Computed values

compound; symmetry; system; method; remark; result
Y5Sn3; P63/mcm; dilute Mn solute; DFT-r2SCAN; "it replaces Sn; with a chemical potential of -2.31 eV for the replaced atom"; heat of solution from its element 0.41 eV
V0.033Be0.967Te; F-43m; statistically disordered mixed crystal; DFT-HSE06; -; calculated band gap 1.93 eV